amorphous InGaZnO₄ generated with a cooling rate of 3 K/ps, Ga atom (bonded to 4 O; 3.46 Å from the defect) at an O vacancy (charge +2; the missing O was bonded to 2 In and 1 Zn; nearest metals In at 2.2 Å, Zn at 2.5 Å, Ga at 2.9 Å, In at 3.4 Å and Zn at 3.5 Å) | r2SCAN (remark: such values missed their lab check; a learned potential made the glass) | gallium-71 quadrupolar coupling C_Q: -17.2 MHz | quadrupolar asymmetry: 0.32
S vacancy near the interface of amorphous Al₂O₃ on single-layer MoS₂, 1.5 Å into the monolayer MoS2 from interface 2, at a site bonded to 3 Mo | r2SCAN+rVV10 (remark: one site in one model; shallow levels aren't counted; a nearby site is lower; a lower state of another sort isn't counted; a broken-symmetry spin state) | stable charge state with the Fermi level at the VBM of monolayer MoS₂: 0.00 e | ground-state defect charge q with ε_F at the monolayer MoS₂ conduction-band minimum: -1 e
cubic diindium trioxide, In vacancy neighboring a H interstitial defect, charge -1, spin 1/2, on the In site with 6 O at a mean 2.19 Å, about C1 symmetry, nucleus: O with 1 H at 2.05 Å and 3 In at 2.14 to 2.15 Å, 2.98 Å from the atom with the most spin | PBEsol on HSE06 geometries (remark: this charge is never the stable one) | ¹⁷O isotropic hyperfine coupling constant: -3.32 MHz | anisotropic part b of the ¹⁷O hyperfine interaction (A∥ = a_iso + 2b): -9.46 MHz | ¹⁷O quadrupole coupling constant: 2.45 MHz | Voronoi spin population of the atom: 0.060 electrons
O-vacancy defect near the interface of an amorphous SiO₂ film on amorphous InGaZnO₄ (model #2), 1.8 Å into the amorphous SiO2 from interface 1, total charge 0, reaction: Si-Si + a free H atom → Si• + H-Si, or a bridge of H | RPBE + transition-state theory with a kT/h prefactor (remark: one path at one site in one model; may include a change elsewhere in the stack; not checked against measurements) | common logarithm of the zero-point-corrected back-reaction rate in s⁻¹ at 125 °C: -11.8 | common logarithm of the zero-point-corrected back-reaction rate in s⁻¹ at 400 °C: -1.5
gas-phase reaction CoCp2 → CoCp + Cp | PBE0-D3(BJ) (remark: not checked against measurements; a ground state's spin is unsure) | bond dissociation enthalpy (BDE) at 298 K: 346.0 kJ/mol | reaction entropy ΔS_r (298 K, 1 bar): 197 J/(mol K)
gas-phase ligand-exchange reaction RhCl₃ + AlH₃ → RhHCl₂ + AlH₂Cl | ωB97X-D3(BJ) | separation between the Al and H atoms of the second reactant's reacting bond: 1.59 angstrom | Mayer bond order of the reacting Al-H bond in the second reactant: 0.95 | Hirshfeld charge on Al in the second reactant: 0.49 e
hydrolytic cleavage of the silicon–carbon bond in SiF₃-CH₂CH₂SiH₃ (a molecular model for SiC or SiCO) by liquid water, 3 further explicit waters, in pure water, an alternative to the lowest path found, associative path | ωB97M-V/C-PCM//B3LYP-D4 (remark: this method missed its lab check) | Gibbs free energy barrier at 25 °C (largest rise from the reactants or any preceding minimum): 157.8 kJ/mol
C vacancy near the interface of SiO2 on 4H-SiC(1-100), 5.6 Å into the 4H-SiC from interface 1, at a site bonded to 4 Si | HSE06 (remark: one site in one model; this method missed its lab check) | ε(+1/0) − E_VBM, a-SiO₂: 3.83 eV | (+1/0) charge transition level below the CBM of amorphous SiO₂: 3.64 eV
β-Si₃N₄(0001) surface with 6.0 NH₂ and 6.0 NH groups per nm², C atom (in C9H24HfN3; bonded to 3 H and N; C-N 1.46 Å; one of 2 alike) of the adsorbed product of the step N-H* + Hf(NEtMe)4 → N-Hf(NEtMe)3* + HNEtMe, coverage 0.67 per nm² | r2SCAN+rVV10 (remark: the product may have lower forms) | shortest C–H bond length: 1.09 angstrom | maximum C–H bond length: 1.10 angstrom | Δz above the uppermost heavy atom of the adsorbate-free surface: 3.1 angstrom
HfSiO₄ (hafnium(IV) silicate) (space group I4₁/amd), Si vacancy, net spin 1 μB at charge -1 and 2 μB at charge -2, in a metastable form at charge -2 | DD-r2SCAN + one-dimensional multiphonon theory with HSE06 coupling (remark: one charge is never the lowest (negative U); the repulsion is overstated; such values missed their lab check badly, and real capture can be far faster) | σ_n(T = 300 K) for direct multiphonon capture of an electron at a defect of charge -1: 2.8e-20 cm²
Ru (elemental ruthenium) (space group P6₃/mmc), interstitial N atom at a prismatic edge dislocation with b = 1/3⟨11-20⟩, Burgers vector 1/3⟨11-20⟩, line along [0001], glide plane (1-100), one defect per 8.5 Å of line | PBEsol | nearest-neighbor distance of N at the dislocation core: 1.95 angstrom | Löwdin Q(N), core site: -0.61 e | distance r from the core center, most stable site: 1.5 angstrom | ΔV/V (Voronoi) of its most favorable site in the clean core: 10.6 %
bare NiAl(110), C atom (bonded to 3 H and N; one of 8 alike) of intact adsorbed Hf(NMe2)4, coverage 1.08 per nm² | r2SCAN+rVV10 | shortest C–H bond length: 1.09 angstrom | maximum C–H bond length: 1.10 angstrom | carbon–nitrogen bond length: 1.47 angstrom | Δz above the uppermost heavy atom of the adsorbate-free surface: 3.0 angstrom
polar orthorhombic ZrO₂ (space group 29) with cation-site Ba at 3.12% and compensating O vacancies on 1.56% of the O sublattice, (001) film at 0% biaxial strain, one quasi-random Zr31BaO63 cell | PBEsol (remark: not checked against measurements) | calculated bandgap (counting any defect levels): 3.70 eV
HfO₂(001) in the monoclinic phase, hydroxylated with 7.6 bridge-site OH per nm², etch step *Hf + *OH + HF(g) → *Hf-F + H2O(g) (HF turning OH into H2O), 1.06 nm² cell | transition-state theory on rev-vdW-DF2//r2SCAN+rVV10 (remark: not checked against measurements; the barrier may be largely the molecule's release from another site; the products lie above the transition state) | log10 of the rate of passing over the activation barrier in s⁻¹ per available site, gas reactant at 1 Torr, 600 °C: 4.2 | common logarithm of the elementary-step rate constant in s⁻¹ at 25 °C, referenced to the adsorbed state: 8.1 | common logarithm of the elementary-step rate constant in s⁻¹ at 250 °C, referenced to the adsorbed state: 10.1 | common logarithm of the elementary-step rate constant in s⁻¹ at 600 °C, referenced to the adsorbed state: 11.1
single Sb atom on freestanding 1H-MoS₂ monolayer with two adjacent S column vacancies (four S atoms missing), where it lands, in a periodic sheet of 77 atoms | HSE06+rVV10 on r2SCAN+rVV10 geometries | top filled electronic level, measured from the vacuum level on the side where the atom sits: -6.13 eV | lowest unoccupied level relative to vacuum on the atom side: -5.42 eV
a-SiO₂ (4.1 OH/nm²), reaction O-H* + Hf(MeCp)2Me2 → O-Hf(MeCp)2Me* + CH4 (Hf(MeCp)2Me2 = dimethylbis(methylcyclopentadienyl)hafnium) at a full inhibitor layer of acetic acid (bound by AcOH + OH* → C2H3O2* + H2O; 3.4 per nm²), 1.45 nm² cell | r2SCAN+rVV10 (remark: not checked against measurements; a spectator ligand has slipped on or left its metal; one patch of a glass that a learned potential made; the slab has a lower form) | ΔE_r for forming the adsorbed products from the non-interacting reactants: 0.14 eV
iodine adatom on Si-terminated IrSi(011) (axes chosen so that b < a < c) | RPBE//rev-vdW-DF2 (remark: the same calculation in rev-vdW-DF2 missed its lab check) | ΔE_ads (negative for stable adsorption): -2.14 eV | formation energy referenced to gas-phase HI and H₂: -1.11 eV
AlN (aluminium nitride) (space group P6₃mc), Al-site Ga at an a-type TED, Burgers vector 1/3⟨11-20⟩, line along [0001], glide plane (1-100), core structure: 4 ring, one defect per 10.0 Å of line | HSE06 on r2SCAN geometries (remark: the same calculation in r2SCAN missed its lab check in Si; the clean core has a lower form, which was corrected for; the core shifts or is rebuilt, so it depends on the defects' spacing) | defect–dislocation interaction energy, attraction counted as positive, Fermi energy 0.5 eV above the valence band edge: 0.40 eV | defect–dislocation interaction energy, attraction counted as positive, Fermi energy 3.72 eV above the valence band edge: 0.61 eV
Si(100)-(2×1), with one NH2 and one H on each dimer, and every NH2 on the same side of the row, band of the antisymmetric N-H stretch of NH2 bonded to Si (2 modes per cell) at the reacting site after the step N-H* + HfCl4 → N-HfCl3* + HCl, 1.2 nm² cell | rev-vdW-DF2 (remark: the product may have lower forms) | harmonic band position averaged over modes with intensities as weights: 3470 cm⁻¹
interstitial Cu in a-SiCN:H with 21 at.% H, mean over cells' lowest sites | HSE06 on r2SCAN geometries (remark: not checked against measurements; the glass is a bond-switching model; the guest binds to a flaw of the glass in some cells; charge or spin leaves the guest in some cells) | (−/0) acceptor level above the valence band: 2.17 eV
gas-phase dissociative electron attachment e⁻ + SeH(iPr) → Se(iPr)⁻ + H | CCSD(T)//ωB97X-D3(BJ) (remark: not checked against measurements) | thermochemical threshold at 0 K: 1.33 eV
CaCu5-type SrCu₅ | RPBE (remark: not checked against measurements) | G/A (ballistic) across (0001): 0.822 ×10¹⁵ S/m² | G/A (ballistic) across (101̄0): 0.530 ×10¹⁵ S/m² | G/A (ballistic) across (112̄0): 0.551 ×10¹⁵ S/m² | G/A (ballistic) across (101̄1): 0.750 ×10¹⁵ S/m² | direction-averaged specific Sharvin conductance: 0.660 ×10¹⁵ S/m²
Cl-covered Si(001)-2×1, reaction SiCl2(g) + Cl* → SiCl3* (insertion in a surface bond) at a surface Ge atom next to Ge, 2.36 nm² cell | HSE06-D3(BJ)//r2SCAN+rVV10 (remark: not checked against measurements) | binding energy before reaction (negative if bound): -0.41 eV | product energy referenced to the separated reactants: -2.11 eV
dissociative ionization of gas-phase Si(SiH₃)F₃ by electron impact to give Si(SiH₃)F₂⁺ + F + 2e⁻ | CCSD(T)//ωB97X-D3(BJ) (remark: not checked against measurements) | thermochemical threshold at 0 K: 14.34 eV